Calculated properties

Q: What does r²SCAN+rVV10 give for hexagonal YPt₂Sn in P6₃/mmc, no. 194?
A: The magnetic moment is 0.00 μB per atom.